DFT results

Task: estimate the r2SCAN meta-GGA result for an added K atom in a-Ta₄N (relaxed from the largest voids, mean over sites) (remark: a learned potential made the glass).
Answer: Bader charge of K at its equilibrium site 0.49 e, K Bader volume at the local minimum 13.8 Å^3, magnetic moment of K at rest 0 μB and separation of the potassium atom from its closest neighbor in the relaxed state 2.53 angstrom